orthorhombic NiTiSi in Pnma / DFT (LDA) (remark: doubtful: it includes the strain energy of another functional's geometry) / E$_{f}$ -0.9 eV/atom
Mg3SSeTe2Zn in Pm, no. 6, SL with (m, n) = (2, 2) / DFT-PBEsol / E$_{f}$ -0.9 eV/atom
RhCoBaAs$_{2}$ in I$\bar{4}$m2 / DFT-PBEsol / E$_{f}$ -0.7 eV/atom
MoNbN in P4/nmm / PET-OMat-S (machine-learned potential) / E$_{f}$ -0.7 eV/atom
MnMoVGe in F$\bar{4}$3m / RPA@PBEsol (remark: not the ground state; doubtful: it includes the strain energy of another functional's geometry) / E$_{f}$ -0.1 eV/atom
Ti$_{3}$Hf$_{3}$Te$_{4}$Se$_{2}$ in R32, 1/1 superlattice / DFT-PBEsol / E$_{f}$ -0.9 eV/atom
Co2TeSeS2 in Pm, #6, SL with (m, n) = (1, 1) / DFT-PBEsol / E$_{f}$ -0.4 eV/atom
PtPdB in Pmn2$_{1}$, 1/1 superlattice / DFT-HSE06 / E$_{f}$ -0.4 eV/atom
RbCsH$_{2}$Te$_{2}$ in P2$_{1}$/m, 2/2 superlattice / r²SCAN+D3(BJ)-ATM / E$_{f}$ -0.7 eV/atom
YCu3As2 in P-3m1 / DFT-PBEsol / E$_{f}$ -0.5 eV/atom
Cu$_{2}$ScZrSi$_{2}$ in P2$_{1}$/m, 1/1 superlattice / DFT-r2SCAN / E$_{f}$ -0.7 eV/atom
MgTaAu2 in P4/mmm / TPSS / E$_{f}$ -0.3 eV/atom
ZnIr$_{2}$Y$_{2}$ in Immm / SevenNet-0 (machine-learned potential) / E$_{f}$ -0.8 eV/atom
Ga$_{2}$Co$_{2}$Sr in Fddd / DFT-r2SCAN / E$_{f}$ -0.1 eV/atom
RhTa$_{3}$ in Pm$\bar{3}$n / DFT-HSE06 (remark: doubtful: it includes the strain energy of another functional's geometry) / E$_{f}$ -0.4 eV/atom
Pb3 S1 Se1 Sn3 Te4 in P1, SL with (m, n) = (2, 2) / BEEF-vdW / E$_{f}$ -0.4 eV/atom
NiCoVSi$_{3}$ in R3m / r²SCAN+rVV10 / E$_{f}$ -0.4 eV/atom
ε1-Cu3Ge in Pmmn / DFT-r2SCAN / E$_{f}$ 0.0 eV/atom
TiPdSi in Pnma / LAK (remark: doubtful: it includes the strain energy of another functional's geometry) / E$_{f}$ -0.7 eV/atom
TaNbCo in P4/mbm, 1 + 1 superlattice / DFT-r2SCAN / E$_{f}$ -0.1 eV/atom
tetragonal SiS2 in I-42d / RPA@r²SCAN / E$_{f}$ -0.9 eV/atom; vs lab value: SiS2 (Ibam): formation enthalpy = -250.6 kJ/mol, or -0.8658 eV/atom (298 K)
InSe in Pnnm / SevenNet-l3i5 (machine-learned potential) / E$_{f}$ -0.5 eV/atom; vs lab value: InSe (phase not stated): formation enthalpy = -28.2 kcal/mol (298 K, combustion calorimetry)
Ge2SSeSn2Te2 in Pm, no. 6, SL with (m, n) = (1, 1) / MACE-MPA-0 (machine-learned potential) / E$_{f}$ -0.3 eV/atom
Ge2AsP in Aem2, 2 + 2 superlattice / DFT-r2SCAN / E$_{f}$ 0.1 eV/atom